Simulation summary

[HSE12+SOC] α-PbO2 [Pbcn]: calculated bandgap = 0.84 eV [experiment: PbO2 (β, P42/mnm): optical gap 1.7 eV]
[DFT-HSE06] MgIn2Se4 [I-4]: calculated bandgap = 2.30 eV
[LDA+U] Au₂ZnSiTe₄ [I4̄2m]: calculated bandgap = 0.00 eV
[DFT-HSE06] B₂AsP [P3m1], 2/2 SL: calculated bandgap = 1.64 eV
[DFT-PBEsol] PbSi2Ge3 [P3m1], on the lattice of SnSi2Ge3: calculated bandgap = 0.00 eV
[DFT-HSE06] SnPtGe [F-43m]: calculated bandgap = 0.00 eV
[HSEsol] AlNb₂B₆ [P6/mmm]: calculated bandgap = 0.00 eV
[WC] VSe [P6₃/mmc], +2% strain along [0001], no Poisson relaxation (remark: not the ground state): calculated bandgap = 0.00 eV
[DFT-r2SCAN] hcp Mg [P63/mmc]: calculated bandgap = 0.00 eV [experiment: band gap 0 eV (hex, a metal, no gap)]
[DFT-HSE06] Hf2PtSSe5 [P3m1]: calculated bandgap = 0.89 eV
[DFT-HSE06] SrCaCd₂Sn₂ [P3m1], in the unit cell of SrCaZn₂Sn₂ (remark: doubtful: it relaxed to a cell whose proportions differ from the given one's by over 8%): calculated bandgap = 0.00 eV
[DD-r2SCANH] Hg₂Zn₄TeSSe₄ [C2], [100], [010] shear strain component = +1.2%: calculated bandgap = 1.44 eV